compound & symmetry & system & method & remark & result \\
\hline
ordered BCl$_{1.5}$I$_{1.5}$ & P$\bar{6}$, No. 174 & at 0.5 GPa & LDA & - & volume 29.3 Å³/atom \\
ordered Ga$_{0.5}$Al$_{0.5}$As$_{0.25}$Sb$_{0.75}$ & P3m1, No. 156 & - & r2SCAN & - & density of states within about 0.2 eV of the Fermi level 0.024 states/eV per atom \\
ordered PbSi$_{1.5}$Ge$_{2.5}$ & R3m, No. 160 & fixed Sn$_2$Si$_3$Ge$_5$ cell & r2SCAN & - & density of states within about 0.2 eV of the Fermi level 0.095 states/eV per atom \\
Mg$_2$HfO$_4$ & C2/m, No. 12 & - & N12 & - & mean electronic relative permittivity 3.248; long-wavelength refractive index (mean over directions) 1.802 \\
Na$_2$LaO$_6$I & R$\bar{3}$, No. 148 & (11$\bar{2}$0)-plane biaxial strain: +1% & PBEsol & - & volume 14.0 Å³/atom \\
Hf2ZrC2 & R-3m & - & PET-OMAD-S (machine-learned potential) & - & shear modulus (Hill average) 101.8 GPa; Young's modulus (Hill average) 251.7 GPa; elastic constant C11 328.3 GPa; elastic constant C12 80.97 GPa; elastic constant C13 74.84 GPa; elastic constant C33 316.3 GPa \\
ordered Hf$_{0.5}$Ti$_{0.5}$Se$_2$ & P2/m, No. 10 & - & r2SCAN+D3(BJ) & - & volume 23.5 Å³/atom \\
double perovskite Ba$_2$ScNbO$_6$ & Fm$\bar{3}$m, No. 225 & - & SevenNet-l3i5 (machine-learned potential) & - & energy of formation -3.07 eV/atom \\
defect chalcopyrite CdAl$_2$Te$_4$ & I$\bar{4}$, No. 82 & - & LDA & - & energy of formation -0.41 eV/atom \\
kotulskite (palladium monotelluride) & P6$_3$/mmc, No. 194 & (0001)-plane biaxial strain: +0.5% & HSE06 & without LO-TO splitting & top optical phonon 184 cm-1 \\
BeCd$_4$SeTe$_4$ & R3m, No. 160 & - & HSE06 & - & computed band gap 1.45 eV \\
HfNb2Mo3 & Cmmm & on the lattice of TaNb2Mo3 & HSEsol & - & computed band gap 0.00 eV \\
Pd$_2$CuSn & I4/mmm, No. 139 & (010)-plane biaxial strain: -3% & TM & doubtful & energy relative to the unstrained cell 14.86 meV/atom \\
ordered Mg$_{0.5}$Cd$_{0.5}$O & R$\bar{3}$m, No. 166 & (0001)-plane biaxial strain: +2% & mBEEF & - & computed smallest direct gap 2.406 eV \\
Sr$_8$RuRh$_3$ & Pm$\bar{3}$m, No. 221 & - & r2SCAN & - & density of states within about 0.4 eV of the Fermi level 0.725 states/eV per atom; shear modulus (Hill average) 12.50 GPa; Young's modulus (Hill average) 33.38 GPa; elastic constant C11 79.17 GPa; elastic constant C12 11.03 GPa; elastic constant C44 5.40 GPa \\
CsAgSnCl6 & P312 & - & PBEsol & - & shear modulus (Hill average) 4.25 GPa; Young's modulus (Hill average) 11.62 GPa; elastic constant C11 24.23 GPa; elastic constant C12 15.76 GPa; elastic constant C13 9.98 GPa \\
ordered Sn$_{0.1}$Si$_{0.7}$Ge$_{0.2}$ & Cm, No. 8 & - & PBEsol & - & energy of formation 0.05 eV/atom \\
VH$_4$O$_2$Cl$_2$ & C2/m, No. 12 & - & PBEsol+SOC & not the ground state & computed band gap 0.85 eV \\
MgZn$_2$PBr$_3$ & Pm, No. 6 & - & HSE06 & - & computed band gap 2.81 eV \\
RbGaF4 & P4/mmm & - & PBEsol & - & lowest optical phonon at the zone centre (negative if imaginary) 40.41 cm⁻¹ \\
Cs$_2$ScAlTe$_4$ & C2, No. 5 & biaxially strained by +3% in the (001) plane, cell otherwise fixed & HSE06 & - & computed band gap 2.88 eV \\
WCo$_3$Al$_2$ & P4/mmm, No. 123 & - & PBEsol & - & volume 11.7 Å³/atom \\
BeAuVO$_4$ & I$\bar{4}$, No. 82 & - & PBEsol & - & computed smallest direct gap 0.952 eV \\
Os$_2$B$_3$ & P6$_3$/mmc, No. 194 & - & r2SCAN & - & volume 9.6 Å³/atom \\
Zn$_4$AsPN$_6$ & Cm, No. 8 & (010)-plane biaxial strain: -1% & r2SCAN & - & lowest optical phonon at the zone centre (negative if imaginary) 128.1 cm⁻¹; mean electronic relative permittivity 5.311; long-wavelength refractive index (mean over directions) 2.305 \\
SnTeS$_4$ & C2/m, No. 12 & - & rVV10 & - & computed band gap 0.56 eV \\
YRhPtZn & F$\bar{4}$3m, No. 216 & - & HSE06 & - & energy of formation -0.90 eV/atom \\
ReRh$_2$ & Immm, No. 71 & - & HSE06 & - & transverse speed of sound in a polycrystal 3.550 km/s; elastic Debye temperature 491.0 K \\
CaWS$_4$ & I4$_1$/a, No. 88 & - & PET-OMat-S (machine-learned potential) & - & energy of formation -0.91 eV/atom \\
LaOs$_2$Al$_2$B & P4/mmm, No. 123 & - & optB88-vdW & - & density of states within about 0.2 eV of the Fermi level 0.358 states/eV per atom \\
Mo$_2$RhIr & Pmmm, No. 47 & - & PBEsol & - & phonon-limited resistivity at 300 K 7.2 μΩ cm \\
ordered Hf$_{0.5}$Zr$_{0.5}$B & P4/mmm, No. 123 & fixed HfZrC$_2$ cell & r2SCAN & - & density of states within about 0.2 eV of the Fermi level 0.472 states/eV per atom; mean Fermi velocity 7.482 10⁵ m/s \\